Computed values

[ωB97M-V/C-PCM//B3LYP-D4] aqueous cleavage of the Si-O bond of Si-OH at a corner of the cube Si8O12, whose other corners bear H (a cluster model of SiO2) by HF, with 3 extra explicit water molecules and 1 M etchant, via an associative route (remark: this method missed its lab check; the change with temperature is unreliable): log10(k_Eyring/s⁻¹) per bond at 80 °C with 1 mol/L etchant = 4.3
[LC-ωPBE-D3(BJ)/SMD//B3LYP-D4] Si-O bond-breaking step in wet etching of low-k OSG (modeled by the Si(CH3)(OH)2-OH cluster) by HF plus H3O⁺ in water, with 3 extra water molecules treated explicitly, 1 mol L⁻¹ preassembled etchant, via an associative pathway (remark: this method missed its lab check; the change with temperature is unreliable): base-10 logarithm of the per-bond Eyring rate in s⁻¹ at 80 °C and a pre-associated etchant concentration of 1 mol L⁻¹ = 1.0
[PBE0-D3(BJ)/SMD//B3LYP-D4] F⁻-induced Si–N bond scission in Si(NHSiH3)2F-NHSiH3 (a cluster representing silicon nitride) in water, with 3 extra explicit water molecules and 1 M etchant, via an associative route (remark: this method missed its lab check; the change with temperature is unreliable; ωB97M-V's Si-N barriers are far below those from measured etch rates): log10(k_Eyring/s⁻¹) per bond at 80 °C with 1 mol/L etchant = -2.3
[r2SCAN-D4/SMD//B3LYP-D4] reaction in which HO2⁻ in water oxidizes the silicon–silicon bond of the Si model cluster Si(SiH3)2F-SiH3, multistep oxidation in 1 M etchant with 3 extra explicit solvent waters (remark: this method missed its lab check; the change with temperature is unreliable; rough, as its top isn't a saddle): log10(k_Eyring/s⁻¹) per bond at 80 °C with 1 mol/L etchant = 7.9
[ωB97M-V/C-PCM//B3LYP-D4] the aqueous cleavage of the Ga-P bond of Ga(OH)2(H2O)-PH2 (a cluster model of GaP) by water, 1 further explicit water, in pure water, hydrolysis (remark: this method missed its lab check; the change with temperature is unreliable; the metal has fewer neighbors than in many solids, so may react far more easily than its film; the metal may hold too few waters; ωB97M-V's barriers on metals are below measured ones): log10 of the reaction rate per bond in 1/s from the Eyring equation for pure water at 80 °C = 1.2, log10 of the reaction rate per bond in 1/s from the Eyring equation for pure water at 160 °C = 2.0
[ωB97M-V/C-PCM//B3LYP-D4] aqueous cleavage of the Si-N bond of Si(NHSiH3)3-NH2 (a cluster model of silicon nitride) by NH2OH (by its O), with 3 extra explicit water molecules and 1 M etchant, via an associative route (remark: this method missed its lab check; the change with temperature is unreliable; ωB97M-V's Si-N barriers are far below those from measured etch rates): log10(k_Eyring/s⁻¹) per bond at 80 °C with 1 mol/L etchant = -1.7
[LC-ωPBE-D3(BJ)/SMD//B3LYP-D4] the aqueous cleavage of the Si-Si bond of SiH2(OH)-Si(GeH3)3 (a cluster model of SiGe) by F⁻, 3 further explicit waters, etchant at 1 mol/L, associative path (remark: this method missed its lab check; the change with temperature is unreliable): log10(k_Eyring/s⁻¹) per bond at 80 °C with 1 mol/L etchant = 2.4
[ωB97M-V/C-PCM//B3LYP-D4] HO2⁻ oxidation of the germanium–hydrogen bond of Ge(GeH3)F2-H, a cluster representing germanium, in aqueous medium, multistep oxidation in 1 M etchant with 3 extra explicit solvent waters (remark: this method missed its lab check; the change with temperature is unreliable; probably too high, as this functional overestimates saddles with a long O-O bond; ωB97M-V's barriers for Ge and SiGe are far above those from measured etch rates): log10(k_Eyring/s⁻¹) per bond at 80 °C with 1 mol/L etchant = -5.9
[DLPNO-CCSD(T)/CBS//B3LYP-D4 plus ωB97M-V/SMD solvation] aqueous B(OH)2-OB(OH)2 + HF2⁻ reaction (B–O cleavage, B2O3 cluster model), with 3 extra explicit water molecules and 1 M etchant, via an associative route (remark: this method missed its lab check; the change with temperature is unreliable): log10(k_Eyring/s⁻¹) per bond at 80 °C with 1 mol/L etchant = 2.7
[LC-ωPBE-D3(BJ)/SMD//B3LYP-D4] aqueous Si-Br bond breaking on post-halogen-etch Si (Si(SiH3)3-Br cluster) with HF as the attacking species, with 3 extra explicit water molecules and 1 M etchant, via an associative route (remark: this method missed its lab check; the change with temperature is unreliable; rough, as its top isn't a saddle): log10(k_Eyring/s⁻¹) per bond at 80 °C with 1 mol/L etchant = 4.7
[PBE0-D3(BJ)/SMD//B3LYP-D4] aqueous cleavage of the Zn-O bond of Zn(OH)(H2O)2-OGa(OH)2(H2O) (a cluster model of an oxide of In, Ga, Zn or Sn, such as IGZO or ITO) by acid hydrolysis with H3O⁺, 1 M etchant, +3 explicit H2O, hydrolytic cleavage (remark: this method missed its lab check; the change with temperature is unreliable; the metal has fewer neighbors than in many solids, so may react far more easily than its film; the metal may hold too few waters; ωB97M-V's barriers on metals are below measured ones; forms with a further bridge, which can be much lower, were left out): log10(k_Eyring/s⁻¹) per bond at 80 °C with 1 mol/L etchant = 10.8, log10(k_Eyring/s⁻¹) per bond at 160 °C with 1 mol/L etchant = 11.1
[LC-ωPBE-D3(BJ)/SMD//B3LYP-D4] aqueous cleavage of the Si-Sb bond of SiH2(OH)-SbH2 (a cluster model of antimony-doped silicon) by HF2⁻, with 3 extra explicit water molecules and 1 M etchant, via an associative route (remark: this method missed its lab check; the change with temperature is unreliable; the vibrations don't confirm a saddle): log10(k_Eyring/s⁻¹) per bond at 80 °C with 1 mol/L etchant = 4.1
[PBE0-D3(BJ)/SMD//B3LYP-D4] Ge(GeH3)(OH)2-GeH3/H2O etch reaction (germanium cluster model, Ge-Ge bond breaking, HF-assisted, aqueous), 3 more waters included explicitly, 1 mol dm⁻³ etchant, proceeds directly with no adduct (remark: this method missed its lab check; the change with temperature is unreliable; ωB97M-V's barriers for Ge and SiGe are far above those from measured etch rates): log10(k_Eyring/s⁻¹) per bond at 80 °C with 1 mol/L etchant = -9.6
[r2SCAN-D4/SMD//B3LYP-D4] aqueous cleavage of the Si-Si bond of Si(OSiH3)(SiH3)(OH)-SiH3 (a cluster model of silicon with oxygen) by F⁻, with 3 extra explicit water molecules and 1 M etchant, via an associative route (remark: this method missed its lab check; the change with temperature is unreliable): log10(k_Eyring/s⁻¹) per bond at 80 °C with 1 mol/L etchant = 4.4
[LC-ωPBE-D3(BJ)/SMD//B3LYP-D4] aqueous cleavage of the Si-O bond of Si(OH)3-OAs(OH)2 (a cluster model of arsenic-doped oxide) by water, model with 3 extra explicit waters, reacting associatively in pure water (remark: this method missed its lab check; the change with temperature is unreliable): log10 of the reaction rate per bond in 1/s from the Eyring equation for pure water at 80 °C = 0.0, log10 of the reaction rate per bond in 1/s from the Eyring equation for pure water at 160 °C = 0.5
[r2SCAN-D4/SMD//B3LYP-D4] Si-Si bond cleavage in Si(OH)3-SiH2OH (a cluster model of silicon) by HF in aqueous solution, with 3 extra explicit water molecules and 1 M etchant, via an associative route (remark: this method missed its lab check; the change with temperature is unreliable): log10(k_Eyring/s⁻¹) per bond at 80 °C with 1 mol/L etchant = 0.0
[ωB97M-V/C-PCM//B3LYP-D4] Si–Si bond scission by OH⁻ in water for the silicon model cluster Si(SiH3)2F–SiH3, with 3 extra explicit water molecules and 1 M etchant, via an associative route (remark: this method missed its lab check; the change with temperature is unreliable; rough, as its top isn't a saddle): log10(k_Eyring/s⁻¹) per bond at 80 °C with 1 mol/L etchant = 9.2
[PBE0-D3(BJ)/SMD//B3LYP-D4] the aqueous cleavage of the Al-O bond of [Al(OH)3-OSi(OH)3]⁻ (a cluster model of a silicate of Al) by HCl, 3 further explicit waters, etchant at 1 mol/L, its parts already together, a path on which the metal first binds the new group (remark: this method missed its lab check; the change with temperature is unreliable; the metal has fewer neighbors than in many solids, so may react far more easily than its film; the metal may hold too few waters; ωB97M-V's barriers on metals are below measured ones; forms with a further bridge, which can be much lower, were left out): base-10 logarithm of the per-bond Eyring rate in s⁻¹ at 80 °C and a pre-associated etchant concentration of 1 mol L⁻¹ = 4.8
[DLPNO-CCSD(T)/CBS//B3LYP-D4 plus ωB97M-V/SMD solvation] Ge(OH)3-OSiH3 + HF + H3O⁺ reaction (aqueous, Ge-O cleavage, SiGe oxide cluster model), with 3 extra water molecules treated explicitly, 1 mol L⁻¹ preassembled etchant, via an associative pathway (remark: this method missed its lab check; the change with temperature is unreliable): base-10 logarithm of the per-bond Eyring rate in s⁻¹ at 80 °C and a pre-associated etchant concentration of 1 mol L⁻¹ = 4.0
[PBE0-D3(BJ)/SMD//B3LYP-D4] the aqueous cleavage of the Si-Si bond of Si(SiH3)2(OH)-SiH3 (a cluster model of silicon) by HF2⁻ with NH4⁺, 3 further explicit waters, etchant at 1 mol/L, its parts already together, associative path (remark: this method missed its lab check; the change with temperature is unreliable): base-10 logarithm of the per-bond Eyring rate in s⁻¹ at 80 °C and a pre-associated etchant concentration of 1 mol L⁻¹ = -2.0
[PBE0-D3(BJ)/SMD//B3LYP-D4] the aqueous cleavage of the Ti-O bond of TiF3-OTi(OH)3 (a cluster model of TiO2) by OH⁻, 3 further explicit waters, etchant at 1 mol/L, hydrolysis (remark: this method missed its lab check; the change with temperature is unreliable; the metal has fewer neighbors than in many solids, so may react far more easily than its film; the metal may hold too few waters; ωB97M-V's barriers on metals are below measured ones; forms with a further bridge, which can be much lower, were left out): log10(k_Eyring/s⁻¹) per bond at 80 °C with 1 mol/L etchant = 6.8
[r2SCAN-D4/SMD//B3LYP-D4] Zr–O bond cleavage in Zr(OH)2F-OZr(OH)3 (a cluster model of ZrO2) by HF together with H3O⁺ in aqueous solution, with 3 extra waters treated explicitly, 1 mol L⁻¹ preassembled etchant, metal first coordinates the incoming group (remark: this method missed its lab check; the change with temperature is unreliable; the metal has fewer neighbors than in many solids, so may react far more easily than its film; the metal may hold too few waters; ωB97M-V's barriers on metals are below measured ones; forms with a further bridge, which can be much lower, were left out): base-10 logarithm of the per-bond Eyring rate in s⁻¹ at 80 °C and a pre-associated etchant concentration of 1 mol L⁻¹ = 5.0
[PBE0-D3(BJ)/SMD//B3LYP-D4] HF attack on a Si(CH3)(NH2)2-NHSiH3 cluster representing SiCN with Si–N bond rupture in aqueous medium, with 3 extra explicit water molecules and 1 M etchant, via an associative route (remark: this method missed its lab check; the change with temperature is unreliable; probably overstates the barrier, as another protonated group would leave first; ωB97M-V's Si-N barriers are far below those from measured etch rates): log10(k_Eyring/s⁻¹) per bond at 80 °C with 1 mol/L etchant = 3.2
[ωB97M-V/C-PCM//B3LYP-D4] Ge–O bond-breaking reaction in aqueous OH⁻ etching of SiGe oxide, modeled by the Ge(OH)2F-OSiH3 cluster, with 3 extra explicit water molecules and 1 M etchant, via an associative route (remark: this method missed its lab check; the change with temperature is unreliable): log10(k_Eyring/s⁻¹) per bond at 80 °C with 1 mol/L etchant = 5.1
[PBE0-D3(BJ)/SMD//B3LYP-D4] aqueous WO2(OH)-OWO2OH + OH⁻ reaction (W–O cleavage, WO3 cluster model), 1 M etchant, +2 explicit H2O, hydrolytic cleavage (remark: this method missed its lab check; the change with temperature is unreliable; the metal has fewer neighbors than in many solids, so may react far more easily than its film; the metal may hold too few waters; ωB97M-V's barriers on metals are below measured ones; forms with a further bridge, which can be much lower, were left out): log10(k_Eyring/s⁻¹) per bond at 80 °C with 1 mol/L etchant = 9.5
[LC-ωPBE-D3(BJ)/SMD//B3LYP-D4] aqueous cleavage of the Si-O bond of Si(OH)3-OH by HF with H3PO4, with 3 extra water molecules treated explicitly, 1 mol L⁻¹ preassembled etchant, via an associative pathway (remark: this method missed its lab check; the change with temperature is unreliable): base-10 logarithm of the per-bond Eyring rate in s⁻¹ at 80 °C and a pre-associated etchant concentration of 1 mol L⁻¹ = 2.3, base-10 logarithm of the per-bond Eyring rate in s⁻¹ at 160 °C and a pre-associated etchant concentration of 1 mol L⁻¹ = 2.3
[PBE0-D3(BJ)/SMD//B3LYP-D4] the aqueous cleavage of the Si-O bond of SiF3-OSi(OSiH3)3 (a cluster model of SiO2) by OH⁻, 3 further explicit waters, etchant at 1 mol/L, associative path (remark: this method missed its lab check; the change with temperature is unreliable): log10(k_Eyring/s⁻¹) per bond at 80 °C with 1 mol/L etchant = 2.4
[ωB97M-V/C-PCM//B3LYP-D4] Si(OSiH3)2Cl–OSiH3 + H3O⁺(aq) (Si–O acid hydrolysis, SiO2 cluster model), with 3 extra explicit water molecules and 1 M etchant, via an associative route (remark: this method missed its lab check; the change with temperature is unreliable; a lower path may exist; probably too high, as the hydronium must stay beside the bond): log10(k_Eyring/s⁻¹) per bond at 80 °C with 1 mol/L etchant = -6.5, log10(k_Eyring/s⁻¹) per bond at 160 °C with 1 mol/L etchant = -4.8
[r2SCAN-D4/SMD//B3LYP-D4] ethylenediamine-promoted aqueous Si-C bond breaking by H2O in the Si(OSiH3)3-CH3 cluster model of low-k carbon-doped oxide, with 3 extra explicit water molecules and 1 M etchant, via an associative route (remark: this method missed its lab check; the change with temperature is unreliable): log10(k_Eyring/s⁻¹) per bond at 80 °C with 1 mol/L etchant = -10.6
[LC-ωPBE-D3(BJ)/SMD//B3LYP-D4] aqueous cleavage of the Si-O bond of SiF-O at a corner of the cage Si4O6, whose other corners bear H (a cluster model of SiO2) by F⁻, with 3 extra explicit water molecules and 1 M etchant, via an associative route (remark: this method missed its lab check; the change with temperature is unreliable; rough, as its top isn't a saddle): log10(k_Eyring/s⁻¹) per bond at 80 °C with 1 mol/L etchant = 4.8
[LC-ωPBE-D3(BJ)/SMD//B3LYP-D4] SiH(OSiH3)2–OSiH3 + H3PO4 reaction in water (Si–O cleavage, cluster model of hydrogen silsesquioxane), with 3 extra explicit water molecules and 1 M etchant, via an associative route (remark: this method missed its lab check; the change with temperature is unreliable): log10(k_Eyring/s⁻¹) per bond at 80 °C with 1 mol/L etchant = -0.5, log10(k_Eyring/s⁻¹) per bond at 160 °C with 1 mol/L etchant = -0.1
[r2SCAN-D4/SMD//B3LYP-D4] aqueous cleavage of the Si-O bond of Si(CH3)3-OSi(OH)3 (a cluster model of a silylated oxide or low-k film) by two HF, 3 additional explicit water molecules, 1 M preassociated etchant, direct pathway without adduct formation (remark: this method missed its lab check; the change with temperature is unreliable): base-10 logarithm of the per-bond Eyring rate in s⁻¹ at 80 °C and a pre-associated etchant concentration of 1 mol L⁻¹ = -1.6